MgZn2O3 (P3m1), +3% biaxial strain in the (0001) plane, other dimensions held by rigid-ion Morse (force field) => elastic strain energy 19.86 meV per atom, half-trace of the in-plane stress tensor (compression negative) 8.379 GPa
trigonal Ga₂AlN₃ (P3m1), +3% biaxial strain in the (0001) plane, other dimensions held by PET-MAD-S 1.6 (machine-learned potential) => elastic strain energy 29.38 meV per atom, half-trace of the in-plane stress tensor (compression negative) 13.34 GPa
V2InC (P63/mmc), +1.5% biaxial strain in the (0001) plane by r²SCAN => out-of-plane strain normal to (0001) -1.207 %
monoclinic Ti₂FeSeS₂ (C2) by PBEsol => E_f -1.01 eV/atom
ordered Hf₀.₅Zr₀.₅Se₂, free-standing 2D crystal by PBEsol => ionisation energy 5.49 eV
Sn2S3Se (P3m1), +0.75% biaxial strain in the (0001) plane by PBE+D3(BJ) => calculated smallest direct gap 0.934 eV
tetragonal Pb₂FeNbO₆ (P4/mmm), +1.6% biaxial strain in the (001) plane by HSEsol => maximum local spin moment 4.252 μ_B; vs measured: unstrained PbFe0.5Nb0.5O3 (alloy, rhombohedral perovskite, R3): ordered moment = 0.8 μB (polycrystal, for Fe, 77 K, neutron diffraction)
trigonal GeSi₂ (P3m1) by PBE => calculated bandgap 0.56 eV
trigonal ordered NbGe₀.₅Sn₀.₅ (P3m1) by PBE => D_calc 7.530 g/cm3, average nearest-neighbor distance ⟨dNN⟩ 2.841 Å, cell parameter a 3.242 Å, cell parameter along the c axis 18.27 Å, mean bond length between the Nb site and its 4 nearest neighbours 2.799 Å
orthorhombic Hf₃V₂N₅ (Immm) by r²SCAN => volume 10.8 Å³/atom
orthorhombic Pd₅Al₃ (Pbam), +1.5% biaxial strain in the (010) plane by PET-OMat-S (machine-learned potential) => elastic strain energy 4.361 meV per atom, half-trace of the in-plane stress tensor (compression negative) 3.072 GPa
hexagonal ordered InGa₀.₅Al₀.₅S₃ (P-6m2), at 1 GPa by PBEsol => volume 20.4 Å³/atom
tetragonal ordered Ga₀.₂₅Sc₀.₇₅N (I4/mmm) by PBEsol (remark: doubtful: it includes the strain energy of another functional's geometry) => E_f -1.56 eV/atom
monoclinic ordered TaMoSe₀.₅Te₃.₅ (Pm) by rVV10 => volume 26.5 Å³/atom
orthorhombic Mo₃ReS₈ (Pmm2), -3% biaxial strain in the (010) plane, other dimensions held by r²SCAN => DOS near EF (about ±0.4 eV) 0.213 states/eV per atom
hexagonal GaP, -0.8% biaxial strain in the (10-10) plane by SevenNet-0 (machine-learned potential) => elastic strain energy 1.016 meV per atom, half-trace of the in-plane stress tensor (compression negative) -0.977 GPa
hexagonal ordered Mo₀.₅W₀.₅Te₂ (P-6m2) by TPSS (remark: doubtful) => reciprocal of the direction-averaged inverse hole effective mass 1.399 m_e
rhombohedral TiTaC₂ (R3m) by PBE => calculated bandgap 0.00 eV
BiTeCl, free-standing 2D crystal, -1.6% uniaxial strain along a shortest lattice vector by PBE (remark: doubtful) => ionisation energy 5.69 eV
tetragonal WGe₂ (I4/mmm) by PBE (remark: without LO-TO splitting) => top zone-centre optical mode 260 cm-1
Hf2ZrTi3N6 (Cm), +2% biaxial strain in the (001) plane, other dimensions held by PBEsol => DOS near EF (about ±0.4 eV) 0.378 states/eV per atom, elastic strain energy 15.79 meV per atom, half-trace of the in-plane stress tensor (compression negative) 11.72 GPa
GaS, free-standing 2D crystal, -0.8% uniaxial strain in its plane, at right angles to a shortest lattice vector by revPBE+D3(BJ) => elastic strain energy 0.497 meV per atom, in-plane uniaxial stress (+ tensile, − compressive) -0.642 N/m
HfSn₂SSe₅, free-standing 2D crystal, -0.75% biaxial strain in its plane by PBEsol => ionisation energy 5.82 eV
In4PAs2Sb (Pmm2), -2.4% biaxial strain in the (001) plane by PBEsol => volume 28.3 Å³/atom